added Ge atom in a-Zr₂Al₂O₇, defect charge +4, energetically preferred site of each cell, arithmetic mean over cells | r2SCAN meta-GGA (remark: this method missed its lab check; a learned potential made the glass) | first-neighbour distance of the Ge atom: 1.77 Å
cubic boron monoarsenide (F-43m, #216), germanium on the boron sublattice at the B-core 30° Shockley partial dislocation, Burgers vector 1/6⟨112⟩, line along ⟨110⟩, glide plane (111), core structure: glide set, with its core atoms paired along the line, one defect per 13.5 Å of line | r2SCAN meta-GGA | nearest-neighbor distance of Ge in bulk, q = +1: 2.32 Å | Lowdin charge of Ge, bulk defect in charge state +1: 0.14 e